| formula | space group | case | method | remark | Eb to the dislocation (Eb > 0 attractive), EF − E_VBM = 0.19 eV [eV] | Eb to the dislocation (Eb > 0 attractive), EF − E_VBM = 0.8 eV [eV] |
|---|---|---|---|---|---|---|
| Si | Fd-3m | interstitial B at the Frank partial of interstitial type, Burgers vector 1/3⟨111⟩, line along ⟨110⟩, fault plane (111), core structure: 5/7 ring, with every atom fourfold, one defect per 15.4 Å of line | HSE06 on r2SCAN geometries | the same calculation in r2SCAN missed its lab check | 1.91 | 2.64 |